{"formula": "NbW₂MoS₈", "sg": "P3m1", "case": "-1% equibiaxial strain in (0001)", "xc": "r2SCAN+D3(BJ)", "lattice strain perpendicular to the (0001) planes [%]": 0.329}